First-principles data

r²SCAN shifted to the HSE06 gap run on trigonal BaRuPoO6 (P312) finished: energy at which direct absorption first reaches 10 per micrometre = 1.61 eV, ideal solar cell efficiency η (thickness L = 0.5 μm, direct absorption) = 29.5 %
r²SCAN shifted to the HSE06 gap run on garnet-type Li3Nd3W2O12 finished: energy at which direct absorption first reaches 10 per micrometre = 5.23 eV, α_direct at λ = 589 nm = 0.00 per μm, ideal solar cell efficiency η (thickness L = 0.5 μm, direct absorption) = 0.0 %